Calculated properties

We ran DFT (r2SCAN) on monoclinic Sr2Pt2Sn (C2/c, monoclinic) and found that its resistivity × MFP, worst axis is 36.0 ×10⁻¹⁶ Ω m².
When monoclinic Fe4NiPd3 (C2/m, monoclinic) is calculated with DFT (r2SCAN), the resistivity × MFP, worst axis is 16.4 ×10⁻¹⁶ Ω m² and the degree of spin polarization of the current is 68 %.
We ran DFT (r2SCAN) on orthorhombic Hf3Nb3Ru10B4 (Amm2, orthorhombic) and found that its resistivity × MFP, worst axis is 53.3 ×10⁻¹⁶ Ω m².
We ran DFT (r2SCAN) on La6Zn5Si (Cmmm) and found that its resistivity × MFP, worst axis is 31.7 ×10⁻¹⁶ Ω m².
When tetragonal Ti5Tc4Cu (P4/mmm, tetragonal) is calculated with DFT (r2SCAN), the resistivity × MFP, worst axis is 15.2 ×10⁻¹⁶ Ω m².
When monoclinic LaPt3Ge2 (C2/m, monoclinic) is calculated with DFT (r2SCAN), the resistivity × MFP, worst axis is 33.1 ×10⁻¹⁶ Ω m².
When monoclinic MnCo2Pt8 (C2/m, monoclinic) is calculated with DFT (r2SCAN), the resistivity × MFP, worst axis is 17.3 ×10⁻¹⁶ Ω m² and the degree of spin polarization of the current is 37 %.
We ran DFT (r2SCAN) on orthorhombic Ca2Ag3Au4 (Fmmm, orthorhombic) and found that its resistivity × MFP, worst axis is 19.8 ×10⁻¹⁶ Ω m².
We ran DFT (r2SCAN) on ScPd4Au5 (P-1) and found that its resistivity × MFP, worst axis is 20.5 ×10⁻¹⁶ Ω m².
We ran DFT (r2SCAN) on tetragonal La3GaO (P4/mmm, tetragonal) and found that its resistivity × MFP, worst axis is 21.4 ×10⁻¹⁶ Ω m².
When orthorhombic La6Ag5Au (Cmmm, orthorhombic) is calculated with DFT (r2SCAN), the resistivity × MFP, worst axis is 15.8 ×10⁻¹⁶ Ω m².
We ran DFT (r2SCAN) on rhombohedral HfV6Sn4 (R-3m, rhombohedral) and found that its resistivity × MFP, worst axis is 52.1 ×10⁻¹⁶ Ω m² and its degree of spin polarization of the current is 16 %.
We ran DFT (r2SCAN) on tetragonal YMg4Ni2 (P42/mnm, tetragonal) and found that its resistivity × MFP, worst axis is 17.6 ×10⁻¹⁶ Ω m².
When tetragonal La2Pt2Sn (P4/mbm, tetragonal) is calculated with DFT (r2SCAN), the resistivity × MFP, worst axis is 24.5 ×10⁻¹⁶ Ω m².
We ran DFT (r2SCAN) on orthorhombic Sc3IrGe3 (Pnma, orthorhombic) and found that its resistivity × MFP, worst axis is 56.8 ×10⁻¹⁶ Ω m².
When Ca2LaS3 (Immm) is calculated with DFT (r2SCAN), the resistivity × MFP, worst axis is 26.2 ×10⁻¹⁶ Ω m².
We ran DFT (r2SCAN) on orthorhombic VZn2 (Cmcm, orthorhombic) and found that its resistivity × MFP, worst axis is 32.6 ×10⁻¹⁶ Ω m².
When EuZnSi (P63/mmc) is calculated with DFT (r2SCAN), the resistivity × MFP, worst axis is 48.4 ×10⁻¹⁶ Ω m² and the degree of spin polarization of the current is 57 %.
We ran DFT (r2SCAN) on tetragonal YbOs2P2 (I4/mmm, tetragonal) and found that its resistivity × MFP, worst axis is 19.8 ×10⁻¹⁶ Ω m².
When Ca5Mg4Ga (P4/mmm) is calculated with DFT (r2SCAN), the resistivity × MFP, worst axis is 15.4 ×10⁻¹⁶ Ω m².
When orthorhombic Ba3AuAl4 (Pmmn, orthorhombic) is calculated with DFT (r2SCAN), the resistivity × MFP, worst axis is 242 ×10⁻¹⁶ Ω m².
We ran DFT (r2SCAN) on Ca2MnPt3Ga4 (P-4m2) and found that its resistivity × MFP, worst axis is 39.2 ×10⁻¹⁶ Ω m².
When ZrTaFe2 (P4/mmm) is calculated with DFT (r2SCAN), the resistivity × MFP, worst axis is 14.5 ×10⁻¹⁶ Ω m².
When orthorhombic Pd6Ag5Au (Cmmm, orthorhombic) is calculated with DFT (r2SCAN), the resistivity × MFP, worst axis is 14.4 ×10⁻¹⁶ Ω m².
When trigonal Sc2PtAuGe2 (P3m1, trigonal) is calculated with DFT (r2SCAN), the resistivity × MFP, worst axis is 26.2 ×10⁻¹⁶ Ω m².
We ran DFT (r2SCAN) on tetragonal CoPtP (P4/nmm, tetragonal) and found that its resistivity × MFP, worst axis is 30.7 ×10⁻¹⁶ Ω m².
We ran DFT (r2SCAN) on orthorhombic Ca2LaIr (Pnma, orthorhombic) and found that its resistivity × MFP, worst axis is 56.3 ×10⁻¹⁶ Ω m².
When monoclinic Sc6AsP2Se3 (C2/m, monoclinic) is calculated with DFT (r2SCAN), the resistivity × MFP, worst axis is 29.1 ×10⁻¹⁶ Ω m².
When orthorhombic Cu2ZnAl (Pmm2, orthorhombic) is calculated with DFT (r2SCAN), the resistivity × MFP, worst axis is 10.5 ×10⁻¹⁶ Ω m².
We ran DFT (r2SCAN) on tetragonal Y5Si2Bi (I4/mcm, tetragonal) and found that its resistivity × MFP, worst axis is 39.5 ×10⁻¹⁶ Ω m² and its degree of spin polarization of the current is 41 %.
We ran DFT (r2SCAN) on BaSr2Zn2 (C2/m) and found that its resistivity × MFP, worst axis is 37.9 ×10⁻¹⁶ Ω m².
We ran DFT (r2SCAN) on tetragonal Ca2Pt3AuSi4 (P-4m2, tetragonal) and found that its resistivity × MFP, worst axis is 48.4 ×10⁻¹⁶ Ω m².